Calculated properties

r2SCAN+U gives CoMn2F6 [C2/c] a volume of 11 Å³/atom.
DFT-HSE06 predicts that Rb3TaSe5 [P6_3/m] has a calculated band gap of 0.0 eV.
DFT-r2SCAN gives YNiGa [Pnma] a density of 6.75 g/cm³, an energy above competing phases of -30 meV/atom, a cohesive energy of 4.53 eV/atom and a states at Fermi level of 0.60 per eV per atom.
DFT-r2SCAN gives Pa2UGe [P4/mmm] an energy of formation of -0.3 eV/atom.
DFT-r2SCAN gives Fe6CoGa [P4/mmm] an energy of formation of -0.1 eV/atom.
r2SCAN+U predicts that Mg2Cr(PO4)2 [P21/c] has a volume of 13 Å³/atom.
DFT-r2SCAN gives Co2Ir7Al10 [R-3m] an energy of formation of -0.9 eV/atom.
DFT-PBE predicts that KGd3S5 [C2/m] has an energy of formation of -2.0 eV/atom.
r2SCAN+rVV10 predicts that K3CoCl5 [P4/mmm] has a density of 2.74 g/cm³ and a cohesive energy of 3.43 eV/atom.
r2SCAN+U gives Fe3TiO6 [P1] a density of 4.99 g/cm³ and an energy above competing phases of 34 meV/atom.
DFT-HSE06 gives Ba2CdWO6 [C2/m] a calculated least direct gap of 4.84 eV, a calculated band gap with spin-orbit coupling of 4.58 eV, a density of 7.61 g/cm³ and an energy above competing phases of -29 meV/atom.
DFT-r2SCAN predicts that Mg2RuAg [Fm-3m] has a density of 6.70 g/cm³, a cohesive energy of 3.16 eV/atom and a states at Fermi level of 0.37 per eV per atom.